Computed values

otherwise H-covered Si(110), reaction F* + H* → HF(g) (recombinative desorption) at two top atoms that face each other across a trough (Ge-F and Ge-H), 1.25 nm² cell; transition-state theory on RPBE//r2SCAN+rVV10 (remark: r2SCAN+rVV10 missed its lab check on barriers; the products lie above the transition state); decadic logarithm of the kinetic constant for passing over the barrier, k in s⁻¹, at 400 °C 1.6; decadic logarithm of the kinetic constant for passing over the barrier, k in s⁻¹, at 600 °C 4.5; decadic logarithm of the kinetic constant for passing over the barrier, k in s⁻¹, at 800 °C 6.3; decadic logarithm of the kinetic constant for passing over the barrier, k in s⁻¹, at 1000 °C 7.6
elementary step Zn(C2H5)(dmap)* → Zn(C2H5)* + dmap* over the Ni(111) slab, dmap: 1-dimethylamino-2-propoxide; harmonic transition-state theory on optB88-vdW//rev-vdW-DF2 (remark: the same calculation in rev-vdW-DF2 missed its lab check on barriers); log10 of the forward rate constant in s⁻¹ at 200 °C 10.8; log10 of the forward rate constant in s⁻¹ at 300 °C 11.2; log10 of the forward rate constant in s⁻¹ at 400 °C 11.5; log10 of the reverse rate constant in s⁻¹ at 300 °C, per site at unit coverages 7.7; log10 of the reaction probability per gas-surface collision at 300 °C 0.0
GeSe with an amorphous structure, one H2 molecule, at one cell's bottleneck, in a ring of 9 Ge and 4 Se atoms, centred 1.87 Å from the nearest atom of the undisturbed glass, closest contact H to Se 2.27 Å; PBE0-D3(BJ) on r2SCAN+rVV10 geometries (remark: not checked against measurements; a learned potential made the glass); E_TS − E_gas for permeation (TS: highest point of the easiest path through the glass, gas: free-gas reference state) 0.65 eV; E_a for diffusion (highest transition state on the easiest route through the glass vs. the most stable site) 0.68 eV
bare wurtzite ZnO(10-10) surface, F atom (bonded to Zn of the surface) of reacted NF3 (split into FN (on O) and 2 × F (on Zn)), coverage 0.75 per nm²; r2SCAN+rVV10 (remark: other products may be lower); F–Zn bond length to the surface 1.86 Å; height h above the top non-H atom of the adsorbate-free slab 1.6 Å
diamond cubic silicon, indium substitutional next to a bismuth substitutional, in its lowest form at each charge; HSE06; formation energy relative to the unstrained crystal at -1.5% hydrostatic volume strain, defect charge 0 240 meV; formation energy relative to the unstrained crystal at +1.5% hydrostatic volume strain, defect charge 0 -234 meV; change in defect formation energy at -2% biaxial strain in the (001) plane, most favorable orientation, charge state 0 395 meV; change in defect formation energy at +2% biaxial strain in the (001) plane, most favorable orientation, charge state 0 -400 meV; change in defect formation energy at -1% strain under uniaxial stress along [110] for charge state 0, most favorable orientation 86 meV; change in defect formation energy at +1% strain under uniaxial stress along [110] for charge state 0, most favorable orientation -99 meV
4H-silicon carbide (P63mc, #186), substitutional copper on the silicon site, 4H polytype, hexagonal (h) Si site, charge -2, 1 unpaired electron, no free-carrier scattering, 1e20 defects/cm³, averaged over directions; HSE06 (partly with r2SCAN force constants) + T-matrix and Boltzmann transport (remark: the same calculation in r2SCAN missed its lab check on dopants that give free carriers; leaves out scattering by the defect's spin or reorientation; rough, as its electronic state depends on the k-points); lattice thermal conductivity κ_L at room temperature in the mass-only approximation for defect scattering 271 W/m-K
vacancy-compensated Gd-doped Pca2₁ ZrO2, Gd on 12.5% of cation sites and vacancies on 3.12% of O sites, (001) film at +2% biaxial strain, one quasi-random Zr28Gd4O62 cell, single domain, axis 1 the long one and 3 along the polarization as counted from fluorite; PBEsol (remark: not checked against measurements; a more distorted form of the stress-free polar phase is lower); elastic tensor component C11 256 GPa; elastic tensor component C22 315 GPa; elastic tensor component C33 320 GPa; elastic tensor component C23 109 GPa; elastic tensor component C13 88 GPa; elastic tensor component C12 86 GPa
interstitial C near the interface of nitrided SiO2 on the polar faces of 4H-SiC, 5.9 Å into the 4H-SiC from interface 1, the Si face, (0001), of 4H-SiC against nitrided SiO2, bonded to 1 C + 2 Si at charge +2, bonded to 1 C + 3 Si at charge -2; HSE06 (remark: one site in one model; its rebonding leaves an atom further out short of a bond; this method missed its lab check); effective U for charge state 0 0.79 eV; effective U for charge state -1 0.15 eV
a shorted capacitor of polar (Pca21) ZrO2 (001) between W(110) electrodes, 8 cation planes thick, bcc W strained to fit the film, abrupt single-domain model, polarization counted from cubic fluorite, with 1/2 O added and 1/2 H added for each outermost cation at its top interface, polarized away from the top interface; RPBE on r2SCAN+rVV10 geometries (remark: the same calculation in HSE06 missed its lab check); Schottky barrier for electrons Φ_Bn (P away from the contact) 1.22 eV; E_C − E_F at the interface that the polarisation points towards 1.68 eV; depth of the valence-band maximum below the electrode Fermi level (P away from the interface) 2.72 eV; Schottky barrier for holes Φ_Bp (P toward the contact) 2.26 eV
germanium (Ge) (Fd-3m, #227), Ge-site As at a perfect (undissociated) screw dislocation, Burgers vector 1/2⟨110⟩, line along ⟨110⟩, core structure: glide set, reconstructed with a double period, one defect per 16.1 Å of line; r²SCAN; nearest-neighbor distance of As in bulk, q = +1 2.50 Å; net charge on the arsenic atom from Löwdin population analysis, for the bulk defect with total charge +1 0.08 e
uncovered amorphous InGaZnO4 surface, one impact of a neutral 35 eV Ar atom, incident along the normal, aimed at a point 0.1 Å from the middle of the widest gap between the top atoms, on a line that passes 1.13 Å from O 1.8 Å below the top and 1.83 Å from Zn 2.4 Å below the top, slab at 0 K; PBEsol on r2SCAN geometries (remark: not checked against measurements; one trajectory, not a mean; a learned potential made the glass); post-impact energy of the relaxed slab and all species leaving it, kinetic energy excluded, with respect to the original slab and the isolated projectile 2.85 eV
Ti2Ni-type PdMg2, r2SCAN structure; r2SCAN+SOC; Fermi velocity averaged over the Fermi surface 6.39 ×10⁵ m/s